First-principles data

We ran LDA on antiperovskite Sc3InN (space group Pm-3m) and found that its D(E) averaged from about 0.4 eV below to about 0.4 eV above E_F is 0.470 states/eV per atom. We ran PBEsol on Bi₂O₂Te (space group I4/mmm, tetragonal) and found that its D(E) averaged from about 0.4 eV below to about 0.4 eV above E_F is 0.072 states/eV per atom. When Sr₂Au₄Al₃Ge (space group P4̄m2, tetragonal) is calculated with r²SCAN+SOC, the D(E) averaged from about 0.4 eV below to about 0.4 eV above E_F is 0.393 states/eV per atom. We ran MS0 on a neutral Te-on-S antisite (site 2 of 7) in W3VS7Te (space group P3m1) (36-atom cell) and found that its D(E) averaged from about 0.4 eV below to about 0.4 eV above E_F is 0.119 states/eV per atom, its spin polarization ratio near the Fermi energy is -51.72 %, its total spin magnetic moment of the cell is 3 μ_B and its highest spin moment of any atom is 0.923 μ_B. When a neutral H interstitial in La2PdGe2 (space group C2/m) (30-atom cell) is calculated with HSE06, the D(E) averaged from about 0.4 eV below to about 0.4 eV above E_F is 0.371 states/eV per atom. We ran PBEsol on Mo2Ga2C (space group P63/mmc) and found that its D(E) averaged from about 0.4 eV below to about 0.4 eV above E_F is 0.416 states/eV per atom, its VRH shear modulus G is 92.79 GPa, its Young's modulus (Voigt–Reuss–Hill average) is 235.3 GPa, its single-crystal elastic constant C11 is 273.9 GPa, its single-crystal elastic constant C12 is 79.33 GPa and its single-crystal elastic constant C13 is 118.2 GPa. When a neutral C interstitial in Y8CP3Se3 (space group R-3m) (30-atom cell) is calculated with LDA, the D(E) averaged from about 0.4 eV below to about 0.4 eV above E_F is 0.433 states/eV per atom. When MoCuAl4 (space group I4/mmm) is calculated with LDA, the D(E) averaged from about 0.4 eV below to about 0.4 eV above E_F is 0.175 states/eV per atom. When Ni3Cu3S8 (space group R-3m) is calculated with LDA, the D(E) averaged from about 0.4 eV below to about 0.4 eV above E_F is 0.669 states/eV per atom. We ran rMS-RPBEl on SrCa₃Au₄ (space group P4/mmm, tetragonal) and found that its D(E) averaged from about 0.4 eV below to about 0.4 eV above E_F is 0.606 states/eV per atom. We ran optB88-vdW on Pd2In3 (space group P-3m1) and found that its D(E) averaged from about 0.4 eV below to about 0.4 eV above E_F is 0.293 states/eV per atom. We ran PBEsol on Hf₂PdZnGe₂ (space group Pmc2₁, orthorhombic) and found that its D(E) averaged from about 0.4 eV below to about 0.4 eV above E_F is 0.511 states/eV per atom. We ran rMS-RPBEl on tin incorporated on the aluminum sublattice (Sn_Al) (10-fold site) in Fe₃Al₄ (space group C2/m, monoclinic) (Sn doping level: 8.33%) and found that its D(E) averaged from about 0.4 eV below to about 0.4 eV above E_F is 0.475 states/eV per atom, its spin polarization ratio near the Fermi energy is -34.27 %, its total spin magnetic moment of the cell is 16.25 μ_B and its highest spin moment of any atom is 2.151 μ_B. When a neutral hydrogen interstitial defect (Hᵢ) in ZrNbAlC (space group P6̄m2, hexagonal) (32-atom simulation cell) is calculated with mBEEF, the D(E) averaged from about 0.4 eV below to about 0.4 eV above E_F is 0.329 states/eV per atom. We ran r²SCAN+SOC on the neutral palladium vacancy (V_Pd) (next to 4 Cu and 8 Pd) in Pd₆CuBi (space group P4/mmm, tetragonal) (32-atom simulation cell) and found that its D(E) averaged from about 0.4 eV below to about 0.4 eV above E_F is 0.835 states/eV per atom. When Ni substituting for Pd in Hf2FePdCu2Al2 (space group Pmm2) (1 in 4) is calculated with r2SCAN, the D(E) averaged from about 0.4 eV below to about 0.4 eV above E_F is 0.434 states/eV per atom, the total spin magnetic moment of the cell is 0.000 μ_B and the highest spin moment of any atom is 1.957 μ_B. We ran M11-L on SrCaN₄ (space group C2, monoclinic) and found that its D(E) averaged from about 0.4 eV below to about 0.4 eV above E_F is 0.488 states/eV per atom. We ran HSE06 on Sc₈As₃Se₄ (space group C2/m, monoclinic) and found that its D(E) averaged from about 0.4 eV below to about 0.4 eV above E_F is 0.361 states/eV per atom. When a neutral O interstitial in Hf2CrIn (space group P4/mmm) (32-atom cell) is calculated with HSEsol, the D(E) averaged from about 0.4 eV below to about 0.4 eV above E_F is 0.412 states/eV per atom. We ran r2SCAN on Au₉Cu₈Ag (space group C2/m, monoclinic) (short dopant–dopant distance) and found that its D(E) averaged from about 0.4 eV below to about 0.4 eV above E_F is 0.297 states/eV per atom and its pair interaction energy E_int (negative values indicate attraction) is 0.147 eV. When Ba substituting for La (next to 4 Pd and 8 Si) in La2PdSi3 (space group Fmmm) (1 in 8) is calculated with HSE06, the D(E) averaged from about 0.4 eV below to about 0.4 eV above E_F is 0.372 states/eV per atom. We ran HISS on YRhZn (space group P31m, trigonal) and found that its D(E) averaged from about 0.4 eV below to about 0.4 eV above E_F is 0.407 states/eV per atom. When a neutral B vacancy (site 4 of 6) in FeCoNiB3 (space group Cm) (36-atom cell) is calculated with r2SCAN (remark: doubtful), the D(E) averaged from about 0.4 eV below to about 0.4 eV above E_F is 0.441 states/eV per atom, the spin polarization ratio near the Fermi energy is -10.50 %, the total spin magnetic moment of the cell is 8.657 μ_B and the highest spin moment of any atom is 1.625 μ_B. We ran BEEF-vdW on a neutral H interstitial in Ta2NbMoB4 (space group Amm2) (24-atom cell) and found that its D(E) averaged from about 0.4 eV below to about 0.4 eV above E_F is 0.328 states/eV per atom.